First-principles data

clean MgO(100), surface O atom (bonded to 4 Mg, and to N of the adsorbate; 0.6 Å above the adsorbate-free surface's top heavy atom) beside reacted NF3 (split into FN (on Mg and O) and 2 × F (on Mg)), coverage 0.71 per nm² / r²SCAN+rVV10 (remark: other products may be lower) / minimum bond distance r_min(O–Mg): 2.30 Å / d_max(O–Mg): 2.46 Å / O(surface)-N(adsorbate) bond distance: 1.22 Å